Simulation summary

1. WAg5 (space group R32): HISS theoretical band gap 0.00 eV
2. 2H-WSe₂, +2.4% shear strain between [11-20] and [1-100]: GFN1-xTB (tight binding) theoretical band gap 1.35 eV [measured: unstrained WSe2 (layer-type, P63/mmc): band gap 1.2 eV]
3. orthorhombic Co₂Al₂SiGe (space group Imma, No. 74): LDA theoretical band gap 0.00 eV
4. rhombohedral MgBr₂ (space group R3̄m, No. 166), on the lattice of MgCl2: r2SCAN+D3(BJ) theoretical band gap 5.45 eV [measured: unstrained MgBr2 (P-3m1): band gap 8.2 eV]
5. monoclinic ZnCu₂SnTe₃Se (space group Cm, No. 8): HSE (remark: doubtful) theoretical band gap 0.57 eV
6. rhombohedral Bi₂Ga₂AlSb₅ (space group R3m, No. 160), on the lattice of In2Ga2AlSb5: LAK theoretical band gap 0.00 eV
7. hexagonal BeZn₂OTe₂ (space group P6₃mc, No. 186): r2SCAN+D3(BJ)-ATM theoretical band gap 0.00 eV
8. tetragonal CoPt₄Ni (space group P4/mmm, No. 123), +2.25% uniaxial strain along [100], other dimensions held: HISS theoretical band gap 0.00 eV